First-principles data

Task: estimate the RPBE//r2SCAN+rVV10 result for the reaction O-H* + O-Hf(NEt2)3* → (O)2Hf(NEt2)2* + HNEt2 (later ligand exchange; following O-H* + Hf(NEt2)4 → O-Hf(NEt2)3* + HNEt2; the grafted Hf is bonded to two O of the surface) on hydroxylated m-HfO2(-111) with 2.3 terminal and 2.3 bridging OH groups per nm² (lateral cell area of 1.31 nm²) (remark: r2SCAN+rVV10 missed its lab check on barriers; a higher saddle may lie on the way; the path ends above the lowest product, and the step's own rise may be far lower).
Answer: overall energy barrier including desorption (largest rise from any state to a later one) 0.45 eV

Q: What does RPBE on rescaled rev-vdW-DF2 geometries give for outward diffusion of S at the Al-terminated γ-TiAl(110) surface (indices of the four-atom cell, 1.5 S atoms/nm², from its most stable site up to 2.15 Å deep to that on the surface) (remark: not checked against measurements; metastable, as a structure with a displaced host atom lies lower; the saddle leads to a state with a displaced host atom)?
A: The overall energy barrier without zero-point correction is 0.74 eV.

Task: estimate the r2SCAN+rVV10 result for the reaction O-H* + Hf(NMe2)4 → O-Hf(NMe2)3* + HNMe2 (first ligand exchange) on β-Ga2O3(010), hydroxylated, terminal OH 5.8 nm⁻², bridging OH 5.8 nm⁻² (lateral cell area of 1.37 nm²) (remark: this method missed its lab check on barriers; a barrierless path may exist; a lower path may exist; a surface atom is also pulled from its site; other bonds change too; the path ends above the lowest product, and the step's own rise may be far lower).
Answer: overall energy barrier including desorption (largest rise from any state to a later one) 0.96 eV

Task: estimate the RPBE//r2SCAN+rVV10 result for the etch step (*N)3Si(NH2) + HF(g) + H2O(g) → (*N)3SiF + H2O(g) + NH3(g) (HF replacing NH2, with H2O as the proton's relay) on NH2/NH-terminated β-Si3N4(10-10) (4.5 NH2/nm², 4.5 NH/nm²) (1.32 nm² slab model) (remark: r2SCAN+rVV10 missed its lab check on barriers; a better way to the gas may need less).
Answer: overall energy barrier (largest increase from any state to a subsequent one, including desorption) 0.95 eV